Calculated properties

DFT-r2SCAN run on In2O3 in the amorphous phase, In atom (bonded to 6 O; to 5 O without the defect; 3.65 Å from the defect) at an O vacancy holding two H (charge 0; as two H on metals; the missing O was bonded to 4 In; nearest metals In at 1.8 Å, In at 2.4 Å, In at 2.5 Å, In at 3.1 Å and In at 3.7 Å) (remark: such values missed their lab check, which had only other elements; a learned potential made the glass) finished: C_Q (e²qQ/h) of ¹¹⁵In = -307 MHz, electric field gradient asymmetry parameter = 0.42
PBEsol + Boltzmann transport with a constant mean free path run on rock-salt HfC, r2SCAN structure (remark: not checked against measurements) finished: [ρ(B) − ρ(0)]/ρ(0) (orbital, B ⊥ J, mean of three axes, Bλ = 100 T nm) = 1.7 %, [ρ(B) − ρ(0)]/ρ(0) (orbital, B ⊥ J, mean of three axes, Bλ = 1000 T nm) = 59 %, longitudinal orbital MR (three-axis average, field × mean free path = 100 T nm) = 0.14 %, longitudinal orbital MR (three-axis average, field × mean free path = 1000 T nm) = 2.9 %
DFT-r2SCAN run on tetragonal (P42/nmc) HfO2 with Si on 9.38% of the cation sites, stress-free, one quasi-random Hf29Si3O64 cell (remark: not checked against measurements; the tetragonal cell is distorted, and is tetragonal only on average) finished: mean optical dielectric constant = 4.57
r2SCAN ΔSCF on r2SCAN+rVV10 geometries run on α-cristobalite SiO2(101) with 4.9 single silanols per nm², C atom (in C4H14N3Sn; bonded to 3 H and N; one of 4 alike) of the adsorbed product of the step O-Sn(NMe2)3* + NH3 → O-Sn(NH2)(NMe2)2* + HNMe2 (earlier: Sn(NMe2)4 binds at O-H and loses NMe2 as HNMe2), coverage 0.61 per nm² (remark: its lab check passed, but had no case like this; the product may have lower forms) finished: binding energy E_b of the carbon 1s level with respect to the vacuum level of the surface without adsorbates (calibrated to one measured line) = 291.34 eV
PBE0-D3(BJ)//ωB97X-D3(BJ) run on reaction GaH(NH2)2(g) → Ga(NH2)2(g) + H(g) (remark: not checked against measurements) finished: bond dissociation energy (BDE) at 0 K = 3.41 eV
r2SCAN+rVV10 run on pseudomorphic Rh on Ta(110) finished: lower principal misfit strain (positive if stretched) (against its own fcc (111)) = 0.4 %, higher principal misfit strain (positive if stretched) (against its own fcc (111)) = 23.0 %, lattice mismatch strain of the film against bcc (110) at the same volume per atom (positive if the film is stretched) = 9.6 %
DFT-r2SCAN run on InGaZnO4 in the amorphous phase, Ga atom (neighbours O at 1.84, 1.85, 1.87 and 1.93 Å; nearest metal Ga at 2.72 Å; 4.49 Å from the defect) at an O vacancy (charge +1; the missing O was bonded to 1 In and 2 Ga; nearest metals Ga at 2.2 Å, In at 2.3 Å, Ga at 2.9 Å, In at 2.9 Å and Zn at 3.6 Å) (remark: a learned potential made the glass; this form is never the stable one in HSE06) finished: s-orbital spin population in the atom's PAW sphere = 0.004 electrons, p-projected spin density integrated over the atomic PAW sphere = 0.004 electrons, l = 2 spin population in the atom's PAW augmentation sphere = 0.001 electrons
transition-state theory on r2SCAN+rVV10 run on Al2SiO5 glass, one triplet O2 molecule (remark: not checked against measurements; a learned potential made the glass; the search can miss sites where the gas takes an electron or reacts; uncertain by an order of magnitude or more; a real film may be far more permeable) finished: 5-cell median of log₁₀ permeability at 25 °C in the dilute limit, with permeability in mol·m/(m²·s·Pa) = -56.6, 5-cell median of log₁₀ permeability at 200 °C in the dilute limit, with permeability in mol·m/(m²·s·Pa) = -41.5, 5-cell median of log₁₀ permeability at 400 °C in the dilute limit, with permeability in mol·m/(m²·s·Pa) = -33.7, 5-cell median of log₁₀ permeability at 900 °C in the dilute limit, with permeability in mol·m/(m²·s·Pa) = -25.8
DFT-r2SCAN run on amorphous In-Ga-Zn oxide (In:Ga:Zn = 4:2:3), O atom (bonded to 1 In and 3 Zn; 3.00 Å from the defect) at an O vacancy holding two H (charge +2; as one H on metal and a hydroxyl; the missing O was bonded to 1 In, 1 Ga and 2 Zn; nearest metals Ga at 1.8 Å, Zn at 2.1 Å, In at 2.5 Å, Zn at 2.9 Å and Zn at 3.5 Å) (remark: such values missed their lab check; a learned potential made the glass) finished: C_Q(¹⁷O) = 1.91 MHz, electric field gradient asymmetry parameter = 0.10
RPBE//rev-vdW-DF2 run on CH3NCCH/ScSi(010) (Sc/Si-terminated, axis convention c < a < b) (remark: the same calculation in rev-vdW-DF2 missed its lab check) finished: E_form (ref. CH4(g), NH3(g), H2(g)) = 3.87 eV
PBE0-D3(BJ)//ωB97X-D3(BJ) run on the gas-phase dissociative electron attachment e⁻ + MoO2Cl(OiPr) → MoO2(OiPr)⁻ + Cl (remark: not checked against measurements) finished: thermochemical threshold at 0 K = 2.65 eV
ωB97X-D3(BJ) run on gaseous As(NH2)⁺, doublet, cation of: amidoarsenic finished: harm. freq. (mode 1/6, ascending) = 742 cm^-1, harm. freq. (mode 2/6, ascending) = 820 cm^-1, harm. freq. (mode 3/6, ascending) = 888 cm^-1, harm. freq. (mode 4/6, ascending) = 1585 cm^-1, harm. freq. (mode 5/6, ascending) = 3488 cm^-1, harm. freq. (mode 6/6, ascending) = 3587 cm^-1